{"compound": "a-InGaZnO4 (cooling rate 270 K/ps)", "system": "O atom (bonded to 2 Ga and 1 Zn; 3.32 Å from the defect) at an O vacancy holding two H (charge +2; as one H on metal and a hydroxyl; the missing O was bonded to 2 In and 2 Ga; nearest metals Ga at 1.8 Å, In at 2.0 Å, Ga at 2.4 Å, In at 2.6 Å and In at 3.7 Å)", "method": "DFT-r2SCAN", "remark": "not checked against measurements; a learned potential made the glass; without the cell's charged background, about 0.2 eV higher per unit of positive charge; with the core hole its sign may differ", "ΔEB(O 1s, initial state) with respect to the pristine-film O average [eV]": -0.17, "initial-state O 1s core-level binding energy shift relative to the same atom in the defect-free structure [eV]": 0.14}
{"compound": "reaction Mo(CH2CHCH2)Cp(CO)2* → MoCp(CO)2* + CH2CHCH2* on Mo(110) precovered with 11.4 H per nm²", "system": "lateral cell area: 1.75 nm²", "method": "rev-vdW-DF2", "remark": "this method missed its lab check on clean surfaces' barriers; the path may rise further; only an estimate, as no saddle converged", "ETS − E(gas-phase reactant) [eV]": -3.14}
{"compound": "gas-phase conversion of TaCl5 to Ta(CH3O)Cl4 via protonolysis by CH3OH with release of HCl", "method": "transition-state theory with Eckart tunneling on r2SCAN-D4//ωB97X-D3(BJ)", "remark": "the same calculation in ωB97M-V missed its lab check on rates; overstated, as the saddle lies below the reactants", "log10 rate constant (cm3 molecule-1 s-1, 100 °C, high-P limit)": -11.6, "log10 rate constant (cm3 molecule-1 s-1, 200 °C, high-P limit)": -12.0, "log10 rate constant (cm3 molecule-1 s-1, 300 °C, high-P limit)": -12.3, "log10 rate constant (cm3 molecule-1 s-1, 400 °C, high-P limit)": -12.4}
{"compound": "the gas-phase reaction PbCl → Pb + Cl", "method": "a collision-limit estimate on PBE0-D3(BJ)", "remark": "not checked against measurements; spin-orbit coupling is treated only roughly", "maximum possible log10 k∞ at 200 °C, k∞ in s⁻¹": -20.3, "maximum possible log10 k∞ at 300 °C, k∞ in s⁻¹": -14.3, "maximum possible log10 k∞ at 400 °C, k∞ in s⁻¹": -10.1}
{"compound": "SiO2 on Si(110)", "system": "Si atom (bonded to 4 Si at 2.35 to 2.36 Å; 3.0 Å from the defect's centre; 6.5 Å into the Si from the interface) at interstitial H (charge +1; 7.6 Å into the Si from the interface) in a stack", "method": "PBEsol ΔSCF on HSE06 geometries", "remark": "atoms' shifts narrowly missed their lab check; one small model of the interface; the frozen core made Si's shifts 12% too large in test molecules", "ΔEB(Si 2p) referenced to the mean EB inside the Si without the defect [eV]": 0.36, "initial-state part of ΔEB(Si 2p) w.r.t. the mean EB of interior sites in the Si with the defect absent [eV]": 0.36, "final-state contribution to the Si 2p core-level shift relative to the mean line inside defect-free Si [eV]": 0.00}
{"compound": "the reaction MoNCl4* + H* → MoNCl3* + HCl* on Mo/N-terminated β-Mo2N(001)", "method": "harmonic transition-state theory on RPBE//rev-vdW-DF2", "remark": "the saddle is only one stage's, and another may be higher; DFT didn't follow the whole path; the saddle is mainly another motion than the bond's breaking", "log10(kf/s⁻¹) at 200 °C, per site at unit coverages": -18.8, "log10(kf/s⁻¹) at 300 °C, per site at unit coverages": -13.1, "log10(kf/s⁻¹) at 400 °C, per site at unit coverages": -9.2, "lg(k_rev/s⁻¹) at 300 °C, site-normalised, unit coverages": -5.6}
{"compound": "an isolated pair of neutral Be and Ge atoms", "system": "lowest electronic state found, relative to the separate atoms", "method": "scalar-relativistic CCSD(T)", "remark": "not checked against measurements", "potential energy of interaction with the atoms 0.8 Å apart [eV]": 62.21, "potential energy of interaction with the atoms 0.9 Å apart [eV]": 40.77, "potential energy of interaction with the atoms 1 Å apart [eV]": 27.66, "potential energy of interaction with the atoms 1.1 Å apart [eV]": 19.14, "potential energy of interaction with the atoms 1.2 Å apart [eV]": 13.39, "potential energy of interaction with the atoms 1.3 Å apart [eV]": 9.067}
{"compound": "Pt", "space_group": "Fm-3m", "system": "in shear on (001) along [100], other stresses relaxed", "method": "DFT-PBEsol", "remark": "not checked against measurements; sensitive to the electronic smearing", "engineering shear strain at peak shear stress [%]": 5.7}
{"compound": "Mn substituting for Si at the coincidence interface of C54 TiSi2(001) with Si-terminated 3C-SiC(111)", "system": "1 solute per 0.59 nm², 3:7 surface-cell coincidence, twist 10.7°, SiC strain 1.6% and 1%, axes set so that a < b < c", "method": "DFT-r2SCAN", "remark": "this method missed its lab check; an idealized interface, with no sites tried inside the SiC", "change in ideal work of separation per segregant atom, Rice-Wang thermodynamic model, segregant on the TiSi2 fracture surface (negative if embrittling) [eV]": 0.33, "shift in the work of separation per unit interface area due to segregation, for cleavage leaving the solute on TiSi2 [J/m²]": 0.09}
{"compound": "α-cristobalite SiO2(101) with 4.9 single silanols per nm²", "system": "etch step (*O)3HfF + HCl(g) → (*O)2HfClF···*OH (HCl adding across the Hf-O back bond; Hf in place of the reacting Si atom), 1.63 nm² cell", "method": "rev-vdW-DF2//r2SCAN+rVV10", "remark": "r2SCAN+rVV10 missed its lab check on barriers", "energy of the transition state with respect to the infinitely separated reactants [eV]": -0.20, "reverse activation energy [eV]": 0.39}
{"compound": "intermediate of the gas-phase ligand exchange Rh(C2H4)2(acac) + Al(CH3)3 → Rh(C2H4)2(CH3) + Al(acac)(CH3)2", "system": "singlet, with both the old and the new bonds; acac: acetylacetonate", "method": "r2SCAN-D4//ωB97X-D3(BJ)", "remark": "not checked against measurements", "enthalpy change from the free reactants at 298 K [kJ mol⁻¹]": -70.5}
{"compound": "clean (111) surface of copper", "system": "Cl atom (in CCl2; bonded to C, and to Cu of the surface; one of 2 alike) of reacted CCl4 (split into CCl2 (on Cu) and 2 × Cl (on Cu)), coverage 1.14 × 10¹⁴ cm⁻²", "method": "RPBE ΔSCF on r2SCAN+rVV10 geometries", "remark": "not checked against measurements; other products may be lower", "BE(Cl 2p3/2) + Φ(adsorbate-free surface) − BE(Cl 2p3/2, Cl bonded to C in CCl4 gas) [eV]": -2.49}
{"compound": "amorphous ternary oxide containing gallium and zinc in a mole ratio of 1 to 1", "system": "O atom (bonded to 3 Ga; 3.99 Å from the defect) at interstitial H (charge -1; as H on metal; nearest metals Ga at 1.6 Å, Ga at 2.2 Å, Ga at 3.0 Å, Zn at 3.1 Å and Zn at 3.3 Å)", "method": "DFT-r2SCAN", "remark": "such values missed their lab check; a learned potential made the glass; usually not the lowest form at this charge", "¹⁷O quadrupolar coupling constant C_Q [MHz]": 6.10, "asymmetry parameter η of the electric field gradient tensor": 0.27}
{"compound": "clean (001) face of TiSi2 in the C54 structure", "system": "F atom (bonded to C; F-C 1.35 Å; one of 3 alike) of intact adsorbed hexafluoroacetylacetone (enol), coverage 0.64 × 10¹⁴ cm⁻²", "method": "r2SCAN ΔSCF on r2SCAN+rVV10 geometries", "remark": "its lab check passed, but had no case like this; the thin slab distorts; the surface is metastable, as it has a lower form", "BE(F 1s) relative to the Fermi edge with single-line experimental calibration [eV]": 688.14}
{"compound": "gas-phase electron-impact dissociative ionization e + C7F8 → C6F5⁺ + CF3 + 2e", "system": "parent molecule: octafluorotoluene", "method": "B2GP-PLYP-D3(BJ)//ωB97X-D3(BJ)", "remark": "this method's mean absolute error is over its lab check's limit; a ground state's spin is unsure", "0 K thermochemical threshold energy [eV]": 14.27}
{"compound": "amorphous ternary oxide containing gallium and zinc in a mole ratio of 5 to 1", "system": "Zn atom (neighbours O at 1.89, 1.91 and 1.93 Å; nearest metal Ga at 2.97 Å; 2.3 Å from the defect) at an O vacancy (charge +1; the missing O was bonded to 1 Ga and 2 Zn; nearest metals Ga at 1.9 Å, Zn at 2.3 Å, Zn at 2.5 Å, Ga at 3.3 Å and Ga at 3.5 Å)", "method": "DFT-r2SCAN", "remark": "a learned potential made the glass; this form is never the stable one in HSE06", "integrated s spin density within the atom's PAW sphere [electrons]": 0.007, "l = 1 projected spin population in the atom's PAW augmentation sphere [electrons]": 0.011, "l = 2 spin population in the atom's PAW augmentation sphere [electrons]": 0.006}
{"compound": "hydroxylated (0001) surface of α-Al2O3 with a bridging OH density of 15.3 nm⁻²", "system": "etch step *Al + *OH + HF(g) + NH3(g) → *Al-F + H2O(g) + NH3(g) (HF turning OH into H2O, with NH3 as the proton's relay), A = 1.37 nm² per surface cell", "method": "r2SCAN+rVV10", "ΔE_ZPE for the barrier measured from the adsorbed state [eV]": 0.04, "ZPE correction to ETS (referenced to separated reactants) [eV]": 0.20, "zero-point contribution to E_coads of both molecules before reaction [eV]": 0.16}
{"compound": "silicon", "system": "Y interstitial, charge +2, spin 1/2, about C3v symmetry, nucleus: Y with 10 Si at 2.55 to 2.87 Å, part of the defect and with the most spin", "method": "r2SCAN on HSE06 geometries", "remark": "hardly checked against measurements for such a metal; the orbital term is left out, and may be large; the isotropic part lacks core polarization", "isotropic hyperfine constant a of yttrium-89 [MHz]": -1.52, "⁸⁹Y uniaxial hyperfine constant (A∥ − a_iso)/2 [MHz]": -1.45}
{"compound": "gaseous TaO(NH2)", "system": "name: amidooxotantalum", "method": "binary-encounter-Bethe (BEB) theory on Hartree-Fock orbitals with an ωB97M-V threshold", "remark": "not checked against measurements; Hartree-Fock's electronic state may differ from DFT's; spin-contaminated", "total cross section for ionization by electron impact at 50 eV [Å²]": 8.61, "total cross section for ionization by electron impact at 70 eV [Å²]": 8.98, "total cross section for ionization by electron impact at 100 eV [Å²]": 8.71, "total cross section for ionization by electron impact at 200 eV [Å²]": 6.99, "total cross section for ionization by electron impact at 500 eV [Å²]": 4.17, "total cross section for ionization by electron impact at 1000 eV [Å²]": 2.55}
{"compound": "bare (110) face of RuAl", "system": "Ga atom (in C2H5Ga; bonded to C, and to 2 Ru and 2 Al of the surface) of reacted GaEt3 (split into C2H5Ga (on Al and Ru) and 2 × C2H5 (on Ru)), coverage 1.00 × 10¹⁴ cm⁻²", "method": "PBEsol ΔSCF on r2SCAN+rVV10 geometries", "remark": "not checked against measurements; other products may be lower", "core-level Ga 2p3/2 binding-energy shift (relative to Ga bonded to 3 C in gaseous GaEt3, after adding the adsorbate-free surface's work function) [eV]": -1.88}
{"compound": "gas-phase reaction MoHBr5 → MoBr4 + HBr", "method": "ωB97M-V//PBE0-D3(BJ)", "remark": "not checked against measurements; unsure, as CCSD(T) disagrees", "reaction enthalpy ΔHr at T = 298 K [kJ mol⁻¹]": -132.8, "reaction Gibbs free energy at 298 K and 1 bar [kJ mol⁻¹]": -175, "reaction Gibbs free energy at 500 K and 1 bar [kJ mol⁻¹]": -204, "reaction Gibbs free energy at 700 K and 1 bar [kJ mol⁻¹]": -231}
{"compound": "gas-phase dissociative ionization e⁻ + iPrCp → C5H4⁺ (SMILES [C]1C=CC=C1) + iPr + 2 e⁻", "system": "parent molecule: isopropylcyclopentadienyl radical", "method": "B2GP-PLYP-D3(BJ)//ωB97X-D3(BJ)", "remark": "not checked against measurements", "0 K thermochemical threshold energy [eV]": 12.73}
{"compound": "slab model of the orthorhombic Pca21 HfO2 (101) surface (free-standing, 8 cation layers)", "system": "bulk polarization along c, 1×2 supercell, OH⁻ on the positive termination and H⁺ on the negative one, each at a coverage of 1 per 73 Å² cell", "method": "r2SCAN+rVV10", "remark": "not checked against measurements", "average nearest-neighbour bond length in cation plane 1 starting from the polarisation's positive face [angstrom]": 2.064, "average nearest-neighbour bond length in cation plane 2 starting from the polarisation's positive face [angstrom]": 2.122, "average nearest-neighbour bond length in cation plane 3 starting from the polarisation's positive face [angstrom]": 2.128, "average nearest-neighbour bond length in cation plane 4 starting from the polarisation's positive face [angstrom]": 2.127, "average nearest-neighbour bond length in cation plane 5 starting from the polarisation's positive face [angstrom]": 2.128, "average nearest-neighbour bond length in cation plane 6 starting from the polarisation's positive face [angstrom]": 2.130}
{"compound": "SiH3SiH2 adsorbed on Ru(10-11)", "method": "rev-vdW-DF2", "remark": "this method missed its lab check; some starts fell apart, so it may be short-lived", "formation energy referenced to gas-phase SiH4 and H2 [eV]": -2.73}
{"compound": "wz-GaN:Zn,Nb with 4.17% Zn and 2.08% Nb as percentages of all cation sites", "system": "zero stress, one Ga45Zn2NbN48 special quasirandom structure (SQS)", "method": "r2SCAN+rVV10", "crystal density [g/cm3]": 6.123, "effective frequency of polar phonons polarised perpendicular to c [cm^-1]": 545, "effective polar optical phonon frequency parallel to the c axis [cm^-1]": 518}
{"compound": "the reaction CH3N(C)CH2CH(CH3)O* → CH3N(C)CH2CH(CH2)O* + H* on Ni(111)", "method": "optB88-vdW//rev-vdW-DF2", "remark": "the same calculation in rev-vdW-DF2 missed its lab check", "reaction barrier measured from the adsorbed reactant [eV]": 1.32}
{"compound": "N-substituted Rh(110) (one host atom replaced in the top layer)", "system": "relaxed N position: off-site", "method": "rev-vdW-DF2", "remark": "this method missed its lab check on pure metals; metastable, as the impurity lies lower away from the site", "substitution energy of N for Rh (N referenced to gas-phase NH3 minus 3/2 H2, Rh to solid Rh) [eV]": 1.29, "segregation energy relative to the equivalent site 5.2 Å below the surface (negative if this site is favored) [eV]": -2.11}
{"compound": "cyclo[CH2CH2CH2CHCH] adsorbed on Ru/Si-terminated CsCl-type RuSi(110)", "method": "RPBE//rev-vdW-DF2", "remark": "the same calculation in rev-vdW-DF2 missed its lab check", "ΔE_ads (negative for stable adsorption) [eV]": 0.12, "formation energy referenced to gas-phase CH4 and H2 [eV]": 5.49}
{"compound": "Li13Sn5", "space_group": "P-3m1", "system": "r2SCAN structure", "method": "DFT-PBEsol", "mean Fermi velocity vF [×10⁵ m/s]": 7.70}
{"compound": "anatase (titanium dioxide)", "system": "Al–vacancy complex (Al_Ti–V_O), ground-state configuration in each charge state", "method": "DD-r2SCAN", "remark": "not checked against measurements", "relaxation volume ΔV_rel of the +2 charge state, Fermi energy at the valence band edge [Å³]": 5.4, "relaxation volume in charge state +2 with the Fermi level at the conduction band minimum [Å³]": 4.9}
{"compound": "wz-Al0.75Sc0.25N with a cation-site La concentration of 8.33%", "system": "(0001) epitaxial film, biaxial strain of 0%, alloy modelled by one Al32Sc12La4N48 SQS, spatially uniform P reversal passing through hexagonal BN-like layers", "method": "r2SCAN+rVV10", "average anion displacement during polarization switching, measured against the cations [angstrom]": 1.106, "mean effective charge of an anion over its switching displacement [e]": -2.98}
{"compound": "NiSi2", "space_group": "Fm-3m", "system": "free-standing 1.14 nm thick (110) film, 6 atomic layers, 300 K, current along [001]", "method": "PBEsol on rescaled r2SCAN geometries", "remark": "not checked against measurements", "Sharvin conductance per unit width [G₀/nm]": 7.69, "ballistic Landauer conductance per cross-sectional area G/A [×10¹⁵ S/m²]": 0.521, "ratio of ballistic conductance per cross-sectional area to that of the bulk": 0.943, "relative conductivity σ/σ_bulk (constant-τ approximation, same τ for both)": 0.828}